compound  symmetry  case  functional  result  experimental value
GeSi7  P-4m2  -  r²SCAN  C33 164.1 GPa; C44 81.13 GPa; Poisson's ratio (Voigt–Reuss–Hill average) 0.210; Vickers hardness (empirical model) 10.28 GPa; vL (polycrystal) 8.227 km/s; isotropic aggregate VS 4.986 km/s  -
BaTe₃ (barium tritelluride)  #113  -  GGA-PBEsol  C33 46.06 GPa; C44 29.98 GPa; Poisson's ratio (Voigt–Reuss–Hill average) 0.248; vL (polycrystal) 3.040 km/s; isotropic aggregate VS 1.760 km/s; θD from the mean sound velocity 180.7 K  -
ZnSnO₃ (zinc metastannate)  #148  in the unit cell of ZnGeO₃  GGA-PBE  C33 317.7 GPa; C44 59.15 GPa  -
wurtzite beryllium selenide  -  -  GGA-PBE  C33 173.0 GPa; C44 44.01 GPa  -
GeSi5  I-4m2  -  GGA-PBEsol  C33 150.1 GPa; C44 72.57 GPa  -
wurtzite aluminum arsenide  -  in the unit cell of GaAs  GGA-PBE  C33 138.3 GPa; C44 31.72 GPa; vL (polycrystal) 5.715 km/s; isotropic aggregate VS 3.288 km/s; θD from the mean sound velocity 378.3 K  unstrained AlAs (F-43m): longitudinal speed of sound = 5.7 km/s (approximate, derived from GaAs/AlAs superlattice line frequencies with elastic model, along growth axis, Raman folded acoustic phonons); unstrained AlAs (sphalerite, F-43m): Debye temperature = 417 K
CdI2-type magnesium iodide  -  -  PBE+D3(BJ)  C33 21.97 GPa; C44 5.76 GPa; Poisson's ratio (Voigt–Reuss–Hill average) 0.250  -
ordered Sr₀.₅Ca₀.₅TiO₃  #123  -  GGA-PBEsol  C33 358.1 GPa; C44 102.6 GPa; Poisson's ratio (Voigt–Reuss–Hill average) 0.250; vL (polycrystal) 8.581 km/s; isotropic aggregate VS 4.952 km/s; θD from the mean sound velocity 724.0 K  -
ordered Ti₀.₅Zr₀.₅C  #123  -  r²SCAN  C33 492.6 GPa; C44 172.9 GPa; Poisson's ratio (Voigt–Reuss–Hill average) 0.203; vL (polycrystal) 9.043 km/s; isotropic aggregate VS 5.521 km/s; θD from the mean sound velocity 799.2 K  -
SiC  P-6m2  -  r²SCAN  C33 550.0 GPa; C44 116.8 GPa; Poisson's ratio (Voigt–Reuss–Hill average) 0.170; vL (polycrystal) 11.95 km/s; isotropic aggregate VS 7.541 km/s; θD from the mean sound velocity 1113 K  SiC (3C, F-43m): Debye temperature = 1200 K (300 K); SiC (phase not stated): Poisson's ratio = 0.16 (engineering ceramic), longitudinal speed of sound = 12099 m/s (ceramic), transverse speed of sound = 7.43 km/s (ultrasonic)
ordered Ga₀.₅Al₀.₅Sb  #160  -  AM05  C33 104.2 GPa; C44 27.84 GPa; Poisson's ratio (Voigt–Reuss–Hill average) 0.249; Vickers hardness (empirical model) 4.726 GPa; vL (polycrystal) 4.412 km/s; isotropic aggregate VS 2.551 km/s  Ga0.5Al0.5Sb (alloy, F-43m): Knoop hardness = 335 kgf/mm², or 3.29 GPa (polycrystal)
Mg3ZnO4  P4/mmm  -  r²SCAN  C33 303.9 GPa; C44 138.8 GPa; Poisson's ratio (Voigt–Reuss–Hill average) 0.224; vL (polycrystal) 8.645 km/s; isotropic aggregate VS 5.159 km/s; θD from the mean sound velocity 806.1 K  -
Cu2InAlO4  P-3m1  -  PBE+D3  C33 427.1 GPa; C44 23.14 GPa; Poisson's ratio (Voigt–Reuss–Hill average) 0.352; vL (polycrystal) 5.920 km/s; isotropic aggregate VS 2.830 km/s; θD from the mean sound velocity 414.2 K  -
MgNaP  #129  -  GGA-PBEsol  C33 74.25 GPa; C44 16.95 GPa; Poisson's ratio (Voigt–Reuss–Hill average) 0.253; vL (polycrystal) 5.880 km/s; isotropic aggregate VS 3.384 km/s; θD from the mean sound velocity 404.9 K  -
ordered Hf₀.₅Ti₀.₅C  #123  -  GGA-PBE  C33 521.8 GPa; C44 175.5 GPa  -
Ga2AlNAs2  P3m1  -  GGA-PBE  C33 177.9 GPa; C44 37.42 GPa  -
SnSi7  P-4m2  -  r²SCAN  C33 150.4 GPa; C44 71.26 GPa; Poisson's ratio (Voigt–Reuss–Hill average) 0.220; Vickers hardness (empirical model) 9.106 GPa; vL (polycrystal) 7.463 km/s; isotropic aggregate VS 4.471 km/s  -
ordered Ga₀.₅Al₀.₅N  #160  in the unit cell of InAlN₂  GGA-PBE  C33 214.4 GPa; C44 79.66 GPa; Poisson's ratio (Voigt–Reuss–Hill average) 0.091; vL (polycrystal) 7.187 km/s; isotropic aggregate VS 4.820 km/s; θD from the mean sound velocity 662.5 K  -
wurtzite boron nitride  -  -  GGA-PBEsol  C33 1053 GPa; C44 334.2 GPa; Poisson's ratio (Voigt–Reuss–Hill average) 0.121; Vickers hardness (empirical model) 59.02 GPa; vL (polycrystal) 16.09 km/s; isotropic aggregate VS 10.56 km/s  Knoop hardness = 3400 kgf/mm² (wurtzite), longitudinal speed of sound = 16000 m/s (wurtzite, orientational average, inelastic X-ray scattering), transverse speed of sound = 11450 m/s (wurtzite, orientational average, inelastic X-ray scattering); BN (cubic, F-43m): Poisson's ratio = 0.12
cristobalite-type boron phosphate  #82  -  PBE+D3(BJ)  C33 174.8 GPa; C44 77.43 GPa; Poisson's ratio (Voigt–Reuss–Hill average) 0.135; vL (polycrystal) 7.439 km/s; isotropic aggregate VS 4.830 km/s; θD from the mean sound velocity 720.5 K  -
Sn3SiO8  R-3  -  GGA-PBE  C33 413.8 GPa; C44 89.45 GPa; Poisson's ratio (Voigt–Reuss–Hill average) 0.283; vL (polycrystal) 7.242 km/s; isotropic aggregate VS 3.983 km/s; θD from the mean sound velocity 604.8 K  -
ordered BaHf₀.₅Zr₀.₅O₃  #123  -  GGA-PBEsol  C33 334.7 GPa; C44 91.89 GPa  -
3R-tungsten disulfide  -  -  rev-vdW-DF2  C33 46.94 GPa; C44 16.98 GPa  -
YLiTe₂  #166  -  GGA-PBEsol  C33 57.24 GPa; C44 19.76 GPa; Poisson's ratio (Voigt–Reuss–Hill average) 0.247; vL (polycrystal) 3.540 km/s; isotropic aggregate VS 2.051 km/s; θD from the mean sound velocity 224.7 K  -